Computed values

optB88-vdW//rev-vdW-DF2 predicts that Al(CH3)F on the Al-terminated (10-11) surface of Ni2Al3 (remark: the same calculation in rev-vdW-DF2 missed its lab check) has a formation energy (against Al(s), CH4(g), HF(g) and H2(g)) of -2.09 eV.

HSE06 on r2SCAN geometries predicts that a Ga atom (bonded to 4 O; 3.57 Å from the defect) at an O vacancy (charge +2; the missing O was bonded to 3 Ga; nearest metals Ga at 1.8 Å, Ga at 1.9 Å, Ga at 2.6 Å, Ga at 3.2 Å and Ga at 3.3 Å) in amorphous Ga-Zn oxide (Ga:Zn = 5:1) (remark: such values missed their lab check; a learned potential made the glass; includes a lasting rearrangement of the glass) has a quadrupole coupling C_Q of ⁷¹Ga of 19.1 MHz.